reaction Rh(Me-amd)(CO)2* → Rh(Me-amd)(CO)* + CO* on Rh(111) precovered with 11.4 Al per nm², 1.57 nm² cell, Me-amd: N,N'-dimethylacetamidinate by r²SCAN+rVV10//rev-vdW-DF2 (remark: the same calculation in rev-vdW-DF2 missed its lab check on clean surfaces' barriers; the surface itself rearranges; the layer rearranges into a higher form than its reference, and a lower one may exist; an adsorbed state may be short-lived; it may split as it lands; the layer has a lower arrangement that the search missed; the barrier may be far too high, as the path may not begin at the reactant's lowest pose; the search may have missed a lower arrangement of the layer; only an estimate, as no saddle converged; the slab's lower magnetic state isn't used) → activation barrier relative to the adsorbed reactant 0.52 eV
H transfer from adsorbed CH3CH(CH2)NCHCH to the Ni/Si-terminated NiSi(010) surface (unit cell with b < a < c) to give CH3C(CH2)NCHCH* and H* by RPBE//rev-vdW-DF2 → activation barrier relative to the adsorbed reactant 0.96 eV
AlH3I(ads) → AlH2I(ads) + H(ads) on Al-terminated D023-ZrAl3(110) by optB88-vdW//rev-vdW-DF2 (remark: the same calculation in rev-vdW-DF2 missed its lab check) → activation barrier relative to the adsorbed reactant 0.09 eV
CH2NH* → CH2N* + H* on Al/Cu-terminated θ-CuAl2(101) by r²SCAN+rVV10//rev-vdW-DF2 (remark: the same calculation in rev-vdW-DF2 missed its lab check) → activation barrier relative to the adsorbed reactant 1.24 eV, apparent activation energy relative to the gas-phase reactant -0.64 eV
the reaction Ir(CH2CHCH2)(CO)* → Ir(CH2CHCH2)* + CO* on Ir(100) by r²SCAN+rVV10//rev-vdW-DF2 (remark: the same calculation in rev-vdW-DF2 missed its lab check) → activation barrier relative to the adsorbed reactant 0.32 eV
the reaction Al(CH3CH(CH2)CH3)2(dmap)* → Al(CH3CH(CH2)CH3)(dmap)* + CH3CH(CH2)CH3* on Al-terminated NiAl(100), dmap: 1-dimethylamino-2-propoxide by optB88-vdW//rev-vdW-DF2 (remark: the same calculation in rev-vdW-DF2 missed its lab check) → activation barrier relative to the adsorbed reactant 0.46 eV, apparent activation energy relative to the gas-phase reactant -2.36 eV
*SiCl3OH decomposition to *SiCl3 + *OH over the Si-terminated (110) facet of Mo3Si already covered by 11.8 O adatoms per nm², surface cell area 1.35 nm² by r²SCAN+rVV10//rev-vdW-DF2 (remark: the same calculation in rev-vdW-DF2 missed its lab check on clean surfaces' barriers; the surface itself rearranges; it may split as it lands; the layer has a lower arrangement that the search missed; only an estimate, as no saddle converged) → activation barrier relative to the adsorbed reactant 1.91 eV
breakdown of SiF3CH3 already adsorbed on platinum (111) into CH3* and SiF3* by RPBE//rev-vdW-DF2 (remark: the reactant is unbound in this method, so this means little) → activation barrier relative to the adsorbed reactant 1.72 eV
SiHCl3* → SiHCl2* + Cl* on the Si-terminated CoSi2(111) surface with 6.3 CH2CHCH2/nm² preadsorbed, surface cell area 1.12 nm² by r²SCAN+rVV10//rev-vdW-DF2 (remark: the same calculation in rev-vdW-DF2 missed its lab check on clean surfaces' barriers; the surface itself rearranges; the search may have missed a lower arrangement of the layer; the barrier may be too low, as DFT didn't follow the whole path) → activation barrier relative to the adsorbed reactant 3.77 eV, apparent activation energy relative to the gas-phase reactant 3.34 eV
decomposition of adsorbed SiH2Br to adsorbed SiH2 and adsorbed Br on silicon-terminated HfSi(210) (indexed with b < c < a) by optB88-vdW//rev-vdW-DF2 (remark: the same calculation in rev-vdW-DF2 missed its lab check) → activation barrier relative to the adsorbed reactant 0.38 eV
bond-breaking step MoO2F2* → MoO2F* + F* on aluminum-precovered molybdenum (110), 14.3 Al nm⁻², surface cell area 1.12 nm² by RPBE//rev-vdW-DF2 (remark: an adsorbed state may be short-lived; it may split as it lands) → activation barrier relative to the adsorbed reactant 0.01 eV
the reaction BH2OC(CH3)(CHC(CH3)(O))* → BHOC(CH3)(CHC(CH3)(O))* + H* on Ru(0001) by RPBE//rev-vdW-DF2 (remark: a lower, chelated state may have been missed; the top lies below the separated reactants or products) → activation barrier relative to the adsorbed reactant -0.01 eV
reaction Hf(N(CH3)2)3(NH3)(Cp)* → Hf(N(CH3)2)3(Cp)* + NH3* on Hf/N-terminated HfN(100) by optB88-vdW//rev-vdW-DF2 (remark: the same calculation in rev-vdW-DF2 missed its lab check) → activation barrier relative to the adsorbed reactant 0.18 eV
Si2Cl6* splitting into 2 SiCl3* on Si-terminated TaSi2(10-12) precovered with 15.7 F per nm², surface cell area 1.53 nm² by r²SCAN+rVV10//rev-vdW-DF2 (remark: the same calculation in rev-vdW-DF2 missed its lab check on clean surfaces' barriers; the surface itself rearranges; the layer rearranges into a lower form than its reference; the layer has a lower arrangement that the search missed; the barrier may be far too high, as the path may not begin at the reactant's lowest pose; counts from the reactant's rearranged layer; the top may be too high, as its layer is in a higher form than the reactant's; the search may have missed a lower arrangement of the layer; may include a further rebuilding of the surface; further bonds break past the saddle) → activation barrier relative to the adsorbed reactant 4.49 eV
reaction SiF4* → SiF3* + F* on Si-terminated IrSi(011) (axes b < a < c) precovered with 15.3 Si per nm², surface cell area 1.57 nm² by r²SCAN+rVV10//rev-vdW-DF2 (remark: the same calculation in rev-vdW-DF2 missed its lab check on clean surfaces' barriers; the surface itself rearranges; the layer is metastable; DFT didn't follow the whole path) → activation barrier relative to the adsorbed reactant 0.70 eV, activation energy of the reverse reaction from the separately adsorbed products 2.00 eV, apparent activation energy relative to the gas-phase reactant 0.41 eV
elementary step AlCl* → Al* + Cl* on Al/Ru-terminated RuAl(110) by RPBE//rev-vdW-DF2 → activation barrier relative to the adsorbed reactant 0.93 eV, apparent activation energy relative to the gas-phase reactant -1.70 eV
elementary step *SiFI3 → *SiI3 + *F on the Si/Ti-terminated (131) facet of TiSi2 (C54 structure, a < b < c) by r²SCAN+rVV10//rev-vdW-DF2 (remark: the same calculation in rev-vdW-DF2 missed its lab check; an adsorbate has partly split; close to its periodic image, so may depend on the cell's size; the path may rise further; it probably has a faster way to split; only an estimate, as no saddle converged) → activation barrier relative to the adsorbed reactant 0.71 eV
Cl loss from cyclo[CH(SiCl3)CHCHCHCH]* to the surface, giving cyclo[CH(SiCl2)CHCHCHCH]* + Cl*, on Si/Ti-terminated Ti5Si3(0001) by optB88-vdW//rev-vdW-DF2 (remark: the same calculation in rev-vdW-DF2 missed its lab check; the program warned about an electronic state) → activation barrier relative to the adsorbed reactant 0.41 eV, apparent activation energy relative to the gas-phase reactant -1.77 eV
the reaction Ru(CO)4* → Ru(CO)3* + CO* on Ru/Si-terminated CsCl-type RuSi(110) precovered with 10.3 H per nm², 0.97 nm² cell by rev-vdW-DF2 (remark: this method missed its lab check on clean surfaces' barriers; the layer rearranges into a higher form than its reference, and a lower one may exist; it may split as it lands; only an estimate, as no saddle converged) → activation barrier relative to the adsorbed reactant 0.20 eV
dissociation of Mo(NH2)(PF3)3* into Mo(PF3)3* and NH2* on Mo/N-terminated β-Mo2N(001) by optB88-vdW//rev-vdW-DF2 (remark: the same calculation in rev-vdW-DF2 missed its lab check) → activation barrier relative to the adsorbed reactant 1.02 eV
CH3CHCH2N(CH3)CH3(a) → CH3N(CH3)CH2CHCH2(a) + H(a) on the Al-terminated (10-11) face of Ni2Al3 by RPBE//rev-vdW-DF2 (remark: the barrier may be too low, as DFT didn't follow the whole path) → activation barrier relative to the adsorbed reactant 1.62 eV
N transfer from adsorbed CH3N to the Mo/Si-terminated tetragonal MoSi2(110) surface to give CH3* and N* by optB88-vdW//rev-vdW-DF2 (remark: the same calculation in rev-vdW-DF2 missed its lab check) → activation barrier relative to the adsorbed reactant 1.53 eV
Mo(OH)Cl4(a) → MoOCl4(a) + H(a) on the Si-terminated (110) face of Mo5Si3 by optB88-vdW//rev-vdW-DF2 (remark: the same calculation in rev-vdW-DF2 missed its lab check) → activation barrier relative to the adsorbed reactant 0.83 eV
reaction SiH3CH3* → SiH2CH3* + H* on Ni-terminated δ-Ni2Si(100) (axes b < a < c) precovered with 2.9 CH2CHCH2 per nm², surface cell area 1.05 nm² by rev-vdW-DF2 (remark: this method missed its lab check on clean surfaces' barriers; the layer rearranges into a higher form than its reference, and a lower one may exist) → activation barrier relative to the adsorbed reactant 0.01 eV, activation energy of the reverse reaction from the separately adsorbed products 0.12 eV, apparent activation energy relative to the gas-phase reactant -1.27 eV, transition-state destabilization relative to the clean surface, both energies referenced to the gas (positive = less stable) 0.34 eV